Simulation summary

Pnma SnS(100) on R-3m GaGeTe(0001) / r2SCAN+rVV10 with HSE06 band edges / valence band offset of the film with respect to the substrate 0.0190 eV / conduction band offset of the film with respect to the substrate 0.444 eV
cubic NaBr(100)/rhombohedral KErS2(10-14) interface / r2SCAN+rVV10 / ideal work of separation (W_sep) 0.645 J/m² / closest atomic contact across the interface 2.80 Å / interface dipole potential step ΔV 0.0266 eV
Cr(110) deposited on polar orthorhombic hafnia-structured ZrO2(100) / r2SCAN+rVV10 (remark: this method failed a lab check: a work of adhesion's change between two substrates) / separation work 2.20 J/m² / adhesion energy Wad (capped at twice the metal's surface energy) 2.20 J/m² / wetting angle θ 107 °
Fm-3m NaCl(100) on P4/nmm Ba2OTe(001) / r2SCAN+rVV10 with HSE06 band edges / valence band offset of the film with respect to the substrate -3.30 eV / conduction band offset of the film with respect to the substrate 0.967 eV
rutile RuO2(110) on top of antifluorite Na2Te(111) / r2SCAN+rVV10 with HSE06 band edges (remark: this method failed a lab check: a barrier's change between two metals on one substrate) / n-SBH 2.33 eV / p-SBH 0.387 eV
fcc Pt(111) on top of monoclinic InTaO4(110) / r2SCAN+rVV10 with HSE06 band edges (remark: this method failed a lab check: a barrier's change between two metals on one substrate) / n-SBH 2.45 eV / p-SBH 2.91 eV
fcc Al(110)/cubic TlBr(110) interface / r2SCAN+rVV10 (remark: this method failed a lab check: work of separation) / ideal work of separation (W_sep) 0.639 J/m²
MoTeS/PtS2 vdW heterojunction / r2SCAN+rVV10 / interfacial binding energy (Eb) 16.2 meV/Å² / interlayer distance 3.32 Å / potential step due to the interface dipole 0.0424 eV
Ruddlesden-Popper Ba2ZrS4(001)/monoclinic ZrS3(001) junction / r2SCAN+rVV10 with HSE06 band edges / valence band offset of the film with respect to the substrate 1.39 eV / conduction band offset of the film with respect to the substrate 0.788 eV
fcc Al(110) on top of cubic KTaO3(110), coincidence cell 2 / r2SCAN+rVV10 with HSE06 band edges (remark: this method failed a lab check: a barrier's change between two metals on one substrate) / n-SBH -0.177 eV / p-SBH 3.61 eV
Fm-3m Ag(100) on Fm-3m BaO(100), fit 2 / r2SCAN+rVV10 (remark: this method failed a lab check: work of separation) / ideal work of separation (W_sep) 0.729 J/m²
orthorhombic Hf3AlN(010)/cubic KCl(100) interface / r2SCAN+rVV10 / closest atomic contact across the interface 2.82 Å / interface dipole potential step ΔV 3.16 eV
cubic AuZn(110) on top of hexagonal BN(0001), coincidence cell 2 / r2SCAN+rVV10 with HSE06 band edges (remark: this method failed a lab check: a barrier's change between two metals on one substrate) / n-SBH 3.16 eV / p-SBH 2.36 eV
CaSnO3/PbTiO3 (substrate: La0.5Y0.5ScO3(001)) / a dielectric-dependent hybrid+SOC / valence band offset of the first layer with respect to the second layer -1.89 eV / computed band gap Eg of the first layer 4.79 eV / computed band gap Eg of the second layer 2.36 eV
Fm-3m NiSi2(110) on Fm-3m MgO(100) / r2SCAN+rVV10 / closest atomic contact across the interface 3.13 Å / interface dipole potential step ΔV 0.424 eV
monoclinic HfZrO4(001) [ferroelectric hafnia (100)]/SiO2(001) [P4_12_12] interface / r2SCAN+rVV10 / closest atomic contact across the interface 1.63 Å / interface dipole potential step ΔV -0.437 eV
cubic SrF2(111)/hexagonal LaSeF(0001) interface / r2SCAN+rVV10 / ideal work of separation (W_sep) 0.658 J/m² / closest atomic contact across the interface 2.41 Å / interface dipole potential step ΔV -0.688 eV
Fm-3m SrF2(111) on P-3m1 HfS2(0001) / r2SCAN+rVV10 / ideal work of separation (W_sep) 0.234 J/m² / closest atomic contact across the interface 2.97 Å / interface dipole potential step ΔV 0.247 eV
F-43m ZnS(110) on I-42d CuInS2(110) / r2SCAN+rVV10 with HSE06 band edges / valence band offset of the film with respect to the substrate -0.965 eV / conduction band offset of the film with respect to the substrate 1.25 eV
palmierite-type Sr3V2O8(0001)/rhombohedral Ga2O3(01-12) interface / r2SCAN+rVV10 / ideal work of separation (W_sep) 1.21 J/m² / closest atomic contact across the interface 1.95 Å / interface dipole potential step ΔV -3.11 eV
MgHf2Ti2Hg4B4 (P-3m1, #164) / DFT-PBEsol / ρ_calc 11.29 g cm⁻³ / energy relative to competing phases 19 meV/atom / total density of states (TDOS) at EF 0.33 per eV per atom
hexagonal Re(10-10)/hexagonal NbN(10-10) interface / r2SCAN+rVV10 / ideal work of separation (W_sep) 3.93 J/m² / closest atomic contact across the interface 1.96 Å / work function difference (film minus the substrate) -0.778 eV
α-Mg3Sb2(10-11)/rock-salt LiI(100) interface / r2SCAN+rVV10 / ideal work of separation (W_sep) 0.400 J/m² / closest atomic contact across the interface 2.80 Å / interface dipole potential step ΔV -0.0145 eV
cubic ZnS(111)A/rhombohedral SbI3(0001) interface / r2SCAN+rVV10 / closest atomic contact across the interface 2.32 Å